First-principles data

PBEsol run on Fe3Co2Ni [Cmmm], neutral Fe antisite on the Co site, 24-atom simulation cell finished: DOS within ~0.4 eV of EF = 0.901 states/eV per atom, spin polarization ratio near the Fermi energy = -63.14 %, total spin magnetic moment of the cell = 50.33 μ_B, largest single-site spin moment (m_max) = 2.790 μ_B
PBE run on HgSO4, Al substituting for Hg in a sheet, 1 in 4 finished: ΔE_sub = -5.46 eV
PBEsol run on KNaBi2Hf4O12 [Pmm2] finished: volumetric mass density = 8.309 g cm⁻³, average nearest-neighbor distance ⟨dNN⟩ = 2.103 Å, unit cell dimension a = 5.730 Å, length of lattice vector b = 8.207 Å, unit-cell edge length c = 5.890 Å, K–neighbour distance averaged over the 20 closest atoms = 3.212 Å
r2SCAN run on KNaTa2O6 [R3] finished: CBM effective mass = 3.12 m₀